Computed values

Q: What does DFT (r2SCAN) give for monoclinic NaLa$_2$RuO$_6$ (space group #14)?
A: The enthalpy of formation is -2.66 eV per atom.

Q: What does r2SCAN+rVV10 give for trigonal TmCoI (space group #164)?
A: The enthalpy of formation is -0.86 eV per atom.

Q: What does r2SCAN0 give for Na2Te2O7 (space group Imma)?
A: The enthalpy of formation is -1.36 eV per atom.

Q: What does DFT (r2SCAN) give for rhombohedral Sr$_7$Hf(BO$_3$)$_6$ (space group #148)?
A: The enthalpy of formation is -3.13 eV per atom.